Task: estimate the r²SCAN+rVV10 result for the reaction [S]* + MoCp2H2 → H* + [S]MoH(C5H5)2* (MoCp2H2 = bis(cyclopentadienyl)dihydridomolybdenum) at a full inhibitor layer of butanethiol (bound by BuSH → C4H9* + S* + ½ H2; 2.7 per nm²) on bare tungsten(110) (1.48 nm² cell) (remark: a spectator ligand has slipped on or left its metal).
Answer: q_B(reacting W, TS) from Bader charge analysis 0.51 e, q_B(reacting S, TS) from Bader charge analysis -0.95 e, q_B(reacting Mo, TS) from Bader charge analysis 1.37 e and q_B(reacting H, TS) from Bader charge analysis -0.35 e